Simulation summary

| Compound | Space group | Method | Result |
|---|---|---|---|
| Mg8Ag2Au | C2/m | DFT-r2SCAN | resistivity times mean free path along worst axis 16.1 ×10⁻¹⁶ Ω m² |
| hcp Al | P63/mmc | DFT-r2SCAN | resistivity times mean free path along worst axis 5.35 ×10⁻¹⁶ Ω m² |
| Gd3PdAl3Ge2 | P-62m | DFT-r2SCAN | resistivity times mean free path along worst axis 38.0 ×10⁻¹⁶ Ω m² |
| Fe2Ir | Cmcm | DFT-r2SCAN | resistivity times mean free path along worst axis 13.3 ×10⁻¹⁶ Ω m²; spin polarisation of current 56 % |
| YMg2Sn | P4/mmm | DFT-r2SCAN | resistivity times mean free path along worst axis 19.5 ×10⁻¹⁶ Ω m² |
| BaNi2Bi2 | C2/m | DFT-r2SCAN | resistivity times mean free path along worst axis 27.2 ×10⁻¹⁶ Ω m² |
| TaVGe4 | C2/m | DFT-r2SCAN | resistivity times mean free path along worst axis 19.4 ×10⁻¹⁶ Ω m² |
| Ti5NbC4 | C2/m | DFT-r2SCAN | resistivity times mean free path along worst axis 34.6 ×10⁻¹⁶ Ω m²; spin polarisation of current 14 % |
| Mg4Pd2Au3 | C2/m | DFT-r2SCAN | resistivity times mean free path along worst axis 14.4 ×10⁻¹⁶ Ω m² |
| PdZnAl3 | Cmce | DFT-r2SCAN | resistivity times mean free path along worst axis 19.5 ×10⁻¹⁶ Ω m² |
| Ba2CuGa7 | P4mm | DFT-r2SCAN | resistivity times mean free path along worst axis 39.0 ×10⁻¹⁶ Ω m² |
| YPd2Zn2 | P2_1/m | DFT-r2SCAN | resistivity times mean free path along worst axis 18.7 ×10⁻¹⁶ Ω m² |
| SrLa2Bi9 | P4/mmm | r2SCAN+rVV10 | resistivity times mean free path along worst axis 17.7 ×10⁻¹⁶ Ω m² |
| MnRhAl2 | P4/mmm | DFT-r2SCAN | resistivity times mean free path along worst axis 24.9 ×10⁻¹⁶ Ω m² |
| Sc3Ir3Ge2B | P-62m | DFT-r2SCAN | resistivity times mean free path along worst axis 78.5 ×10⁻¹⁶ Ω m² |
| ZrMn2BC | Cmcm | DFT-r2SCAN | resistivity times mean free path along worst axis 52.5 ×10⁻¹⁶ Ω m² |